HfSSe₃Zr in Cm, 2D sheet, 1 layer by r2SCAN+D3(BJ) -> cleaving energy 0.3 J/m2
In2SeS in P63mc, sheet, 1 layer by HSE06+D3 -> cleaving energy 0.2 J/m2
Bi2Sb2S3Te3 in P2/m, sheet, 1 layer by r2SCAN+D3(BJ) -> cleaving energy 0.3 J/m2
CoS₃Sb in C2/m, 2D sheet, 1 layer by rev-vdW-DF2 -> cleaving energy 0.4 J/m2
Bi2Sb2Ga2Te9 in C2/m, sheet, 1 layer by rVV10 -> cleaving energy 0.4 J/m2
IO₂Ta in Cmcm, 2D sheet, 1 layer by SevenNet-0+D3(BJ) (machine-learned potential) -> cleaving energy 0.3 J/m2
Sb2S3 in P21/c, sheet, 4 layers by HSE06+D3 -> cleaving energy 0.3 J/m2
Pt₃S₅Te in Cm, 2D sheet, 1 layer by rVV10 -> cleaving energy 0.5 J/m2
Pt₃S₄SeTe in R3, 2D sheet, 1 layer by HSE06+D3 -> cleaving energy 0.4 J/m2
BrF₂GeTl in P2₁/m, 2D sheet, 2 layers by rVV10 (remark: doubtful: differences from other cells or methods may come from unequal k-meshes, smearings or other settings) -> cleaving energy 0.4 J/m2
InSb₂Se in R3m, 2D sheet, 2 layers by rVV10 -> cleaving energy 0.6 J/m2
MgBi₂F₁₂ (magnesium bismuth fluoride) in P1̄, 2D sheet, 1 layer by rVV10 -> cleaving energy 0.3 J/m2
ClSbSe in P6₃mc, 2D sheet, 1 layer by HSE06+D3 -> cleaving energy 0.2 J/m2
ordered In₀.₅Al₀.₅Cl₃ in C2, 2D sheet, 3 layers by r2SCAN+rVV10 -> cleaving energy 0.2 J/m2
ZnMoO₄ (zinc molybdenum oxide) in C2/c, 2D sheet, 2 layers by vdW-DF-C09 -> cleaving energy 0.6 J/m2
Hf2S3Se in Pm, sheet, 1 layer by PET-OMAD-S+D3(BJ) (machine-learned potential) -> cleaving energy 0.7 J/m2
kermesite (OS₂Sb₂), 2D sheet, 2 layers by rev-vdW-DF2 -> cleaving energy 0.4 J/m2
VSe5 in Cmcm, sheet, 2 layers by r2SCAN+D3(BJ) -> cleaving energy 0.3 J/m2
BrPoRh in C2/m, 2D sheet, 2 layers by PET-MAD-S 1.6+D3(BJ) (machine-learned potential) -> cleaving energy 0.5 J/m2
TaWS2Se2 in Cm, sheet, 3 layers by rVV10 -> cleaving energy 0.5 J/m2
BiFS in P3m1, 2D sheet, 3 layers by rev-vdW-DF2 -> cleaving energy 0.5 J/m2
GeTe₄Ti in Cmc2₁, 2D sheet, 2 layers by rVV10 -> cleaving energy 0.5 J/m2
MoNbS₂Se₂ in Cm, 2D sheet, 2 layers by rVV10 -> cleaving energy 0.5 J/m2
As₂SeTe₂ in R3̄m, 2D sheet, 2 layers by PET-MAD-S 1.6+D3(BJ) (machine-learned potential) -> cleaving energy 0.4 J/m2
2H-CdI₂ in P3̄m1, 2D sheet, 3 layers by rev-vdW-DF2 -> cleaving energy 0.2 J/m2
ScSCl in Pmmn, sheet, 2 layers by r2SCAN+D3(BJ) -> cleaving energy 0.3 J/m2
ZrF₄ (zirconium fluoride) in Ccce, 2D sheet, 2 layers by rVV10 -> cleaving energy 0.3 J/m2
CdSn₂I₆ (cadmium tin iodide) in C2/m, 2D sheet, 1 layer by PET-OMAD-S+D3(BJ) (machine-learned potential) -> cleaving energy 0.3 J/m2
BrHIY in P6₃mc, 2D sheet, 4 layers by rVV10 -> cleaving energy 0.3 J/m2
SrI2 in R-3m, sheet, 3 layers by r2SCAN+D4 -> cleaving energy 0.1 J/m2
V₂Sn₃Se₁₀ (vanadium tin selenide) in C2/m, 2D sheet, 2 layers by rVV10 -> cleaving energy 0.4 J/m2
Mg₂Al₂Se₅ (magnesium aluminum selenide) in P3̄m1, 2D sheet, 1 layer by HSE06+D3 -> cleaving energy 0.2 J/m2